Computed values

* the gas-phase reaction Be(NEtMe)2 → Be(NEtMe) + NEtMe: PBE0-D3(BJ) (remark: not checked against measurements) BDE_298 410.7 kJ/mol, entropy of reaction at 298 K and 1 bar 193 J/(mol K)
* low-density non-crystalline InGaZnO4 (mass density 5.53 g/cm³), In atom (with a share of the trapped electrons; neighbours O at 2.16, 2.19 and 2.21 Å; nearest metal Zn at 2.99 Å; 2.16 Å from the defect) at an O vacancy holding one H (charge -1; as H on metal; the missing O was bonded to 1 In, 1 Ga and 2 Zn; nearest metals Ga at 1.9 Å, Zn at 2.0 Å, In at 2.2 Å, Zn at 2.7 Å and Ga at 3.5 Å): LAK on r²SCAN geometries (remark: such values missed their lab check, which had only other elements; a learned potential made the glass; it may ionize in a larger cell; metals trap two of the electrons, and in HSE06 such forms are almost never as stable as charge +1) ¹¹⁵In NMR quadrupolar coupling parameter C_Q -174 MHz, quadrupolar asymmetry parameter η_Q 0.72
* non-crystalline In–Ga–Zn oxide with [In]:[Ga]:[Zn] = 3:2:1, O atom (bonded to 2 In, 1 Ga and 1 Zn; 2.76 Å from the defect) at an O vacancy holding one H (charge -1; as H on metal; the missing O was bonded to 2 In and 1 Zn; nearest metals In at 2.0 Å, Zn at 2.3 Å, In at 2.5 Å, Ga at 2.8 Å and Ga at 3.4 Å): HSE06 on r²SCAN geometries (remark: such values missed their lab check; a learned potential made the glass; it may ionize in a larger cell; metals trap two of the electrons, and in HSE06 such forms are almost never as stable as charge +1) ¹⁷O quadrupole coupling constant (C_Q) 1.81 MHz
* tetragonal perovskite BaTiO3, hafnium incorporated on the titanium sublattice (Hf_Ti): r2SCAN meta-GGA (remark: the perfect host is probably unstable at 0 K; this charge state isn't settled) d_NN(Hf–O) at q = +1 2.02 Å, displacement of Hf from the lattice site in charge state +1 0.08 Å
* α-Ga2O3 (R-3c), iron incorporated on the gallium sublattice (Fe_Ga), neutral, 5 unpaired electrons, 1e20 defects/cm³, 300 K, relaxation-time approximation: PBEsol (partly with r²SCAN force constants) + T-matrix and Boltzmann transport (remark: the same calculation in r2SCAN missed its lab check; leaves out scattering by the defect's spin or reorientation) ν at 50% cumulative κ_L 2.5 THz, MFP below which phonons contribute 50% of the lattice thermal conductivity 66 nm
* clean TiO2 anatase (101), ordered monolayer of the phosphonic acid C8H19O3P (R-PO(OH)2 → RPO3H* + H*, R = octyl, H* on a surface anion), 3.45 molecules per nm², 2 per cell: optB88-vdW on rev-vdW-DF2 geometries (remark: not checked against measurements) per-molecule reaction energy ΔE_r (from the uncoated surface and gaseous reactant, ΔE_r < 0 favorable) -3.15 eV
* an adlayer of C6H6 on Ru(0001), 1.59 nm² cell: rev-vdW-DF2 WF at 2.5 per nm² 3.68 eV, average Bader charge per adsorbate at a coverage of 2.5 nm⁻² -0.54 e
* first intermediate in the aqueous cleavage of the Si-Si bond of SiH(OH)-SiH2 in the ring SiH(OH)(SiH2)4 (a cluster model of amorphous silicon) by HF2⁻, 3 further explicit waters, etchant at 1 mol/L, associative path; at this point: adduct: ωB97M-V/SMD//B3LYP-D4 Wiberg index of the scissile Si–Si bond to the leaving group 0.95, IAO atomic charge at the Si centre 0.75 e, net atomic charge of the leaving Si from IAO population analysis 0.19 e, Si-F WBO (newly formed bond) 0.33
* an O dangling bond (backed by two Hf) near the interface of amorphous HfO2 on monolayer WSe2, 1.5 Å into the amorphous HfO2 from interface 1, total charge 0, reaction: O-H + H′2 → O-H′ + HH′: HSE06+D3(BJ) (remark: one path at one site in one model; not checked against measurements) forward activation energy 1.98 eV, reverse reaction barrier 1.91 eV, energy of reaction (final minus initial state) 0.08 eV
* adsorbate-free Ir (111) facet, C atom (bonded to 3 H and O) of intact adsorbed SiMe3(OMe), coverage 0.98 per nm²: r²SCAN+rVV10 length of the shortest carbon–hydrogen bond 1.09 Å, length of the longest carbon–hydrogen bond 1.10 Å, r(C-O) 1.43 Å, height along the surface normal, measured from the adsorbate-free slab's topmost heavy atom 2.9 Å
* reaction Cu(hfac)2* → Cu(hfac)* + hfac* on Al-terminated θ-CuAl2(001) precovered with 1.1 hfac per nm², 1.83 nm² cell, hfac: hexafluoroacetylacetonate: optB88-vdW//rev-vdW-DF2 (remark: the same calculation in rev-vdW-DF2 missed its lab check on clean surfaces' barriers; the layer rearranges into a higher form than its reference, and a lower one may exist; only an estimate, as no saddle converged) transition-state energy relative to the gas-phase reactant -6.30 eV, change in transition-state energy from the clean surface, with both energies relative to the gas 0.00 eV
* α-cristobalite SiO2 (101) with silanol number α_OH = 4.9 nm⁻² (single silanols), O atom (in C10H18HfNO; bonded to C and Hf; accepting an H bond from O) of the adsorbed product of the step O-Hf(C5H5)(NMe2)2* + iPrOH → O-Hf(C5H5)(NMe2)(OiPr)* + HNMe2 (earlier: HfCp(NMe2)3 binds at O-H and loses NMe2 as HNMe2), coverage 0.61 per nm²: HSE06 ΔSCF on r²SCAN+rVV10 geometries (remark: its lab check passed, but had no case like this; the product may have lower forms) E_B(O 1s) (adsorbate-free surface E_vac = 0, calibrated to one experimental line) 536.83 eV, XPS chemical shift of O 1s from the substrate component -1.12 eV
* gas-phase EI fragmentation MoOBr4 + e⁻ → [MoOBr3]⁺ + Br + 2e⁻: B2GP-PLYP-D3(BJ)//ωB97X-D3(BJ) (remark: not checked against measurements) thermochemical threshold E_th(0 K) 9.63 eV
* the gas-phase ion-pair formation e⁻ + SbMe2(SMe) → SbMe2⁺ + SMe⁻ + e⁻: ωB97M-V//ωB97X-D3(BJ) (remark: not checked against measurements) thermochemical threshold E_th(0 K) 8.19 eV
* SiGe (F-43m) with Tl on 6.25% of the Si sites (1.5×10²¹ cm⁻³), ordered alloy, periodic array of neutral dopants, at the undoped r2SCAN lattice, no spin-orbit coupling: TASK on r²SCAN geometries (remark: not checked against measurements) computed forbidden energy gap of the dopant-free host 1.105 eV
* O_i defect in amorphous In-Ga-Zn oxide, cation ratio In:Ga:Zn = 1:1:4, at a site where it rests at charge 0 as a peroxide ion, with O bonded to Zn at 2.00 Å, In at 2.23 Å, and O bonded to Zn at 1.97 Å, Zn at 1.98 Å, Fermi level at the conduction band minimum, against ½O2: HSE06 (relaxed in HSE06) (remark: a learned potential made the glass; not checked against measurements, and a related check on crystals missed; one site in one model) formation energy in charge state 0 0.74 eV
* CH2CHC(O)CHCHCCH* on Mo(110): rev-vdW-DF2 ΔZPE of adsorption -0.05 eV, net charge of the adsorbed species by Bader analysis -2.58 e, work-function difference between the surface with and without the adsorbate, one adsorbate per 1.12 nm² -0.61 eV, largest harmonic frequency of the adsorbed species 3082 cm⁻¹
* non-crystalline TiSi2O6, reaction Ti-O + H2O → Ti-OH + H-O of one molecule with one Ti-O bond, at one 1.75 Å bond picked for a low transition state, with the attacked Ti bonded to 4 O, and the leaving O to 2 Ti at an angle of 99° to the bond: r²SCAN+rVV10 (remark: a learned potential made the glass; other bonds change too; counted from a lower form of the glass) ΔE_ZPE (free gas + empty glass → pre-reactive complex) 0.12 eV
* F-terminated m-ZrO2(-111) (18.0 F nm⁻²), reaction Zr* + F* + Hhfac(g) → Zr(hfac)* + HF(g) at a top Zr atom (originally bonded to already come out onto the surface, 6.4 Å from its site, and has 6 F), in a rebuilt form of the surface, 1.33 nm² cell: RPBE//r²SCAN+rVV10 (remark: not checked against measurements; the surface has many rebuilt forms, and lower ones may exist; the surface is metastable, as it has a lower form) reaction energy of the ligand's uptake 1.23 eV
* the reaction Al(dmap)Cl* → Al(dmap)* + Cl* on Al/Ni-terminated NiAl(110), dmap: 1-dimethylamino-2-propoxide: optB88-vdW//rev-vdW-DF2 (remark: this method puts whole depositions too far uphill) ΔE of reaction with adsorbates at infinite separation 1.01 eV
* perovskite-phase SrTiO3 with Ca occupying 1 of the Sr sites in 8 formula units, stress-free: HSE06 on r²SCAN+rVV10 geometries (remark: not checked against measurements) ΔE_f w.r.t. 0.875 SrTiO3 + 0.125 CaTiO3 (both perovskite) 32.3 meV per formula unit
* zinc-blende AlP (F-43m), B on Al's site, neutral: HSE06 (partly with r²SCAN force constants) + T-matrix (remark: not checked against measurements) resonance frequency for phonon scattering 6.6 THz
* bare C54-TiSi2(001), surface Ti atom (bonded to H and 8 Si, and to Ge of the adsorbate; level with the adsorbate-free surface's top heavy atom; one of 2 alike) beside intact adsorbed GeH4, coverage 0.64 per nm²: RPBE ΔSCF on r²SCAN+rVV10 geometries (remark: its lab check passed, but had no case like this; the thin slab distorts; the surface is metastable, as it has a lower form; partly dissociated, with a bond stretched by over 18%; its calibration, in a metal, may not carry over; at best metastable, as a reacted form is lower) Ti 2p3/2 binding energy (referenced to the Fermi level, calibrated to one measured line) 453.96 eV
* Ta(110) (clean surface), ordered monolayer of the thiol C6H6S (R-SH → RS* + ½ H2, R = phenyl), 3.72 molecules per nm², 2 per cell: BEEF-vdW on rev-vdW-DF2 geometries (remark: this kind of calculation missed its lab check; such changes were mostly too negative; a packing with broken molecules is lower, so the layer may not last) WF shift vs. uncoated substrate -1.77 eV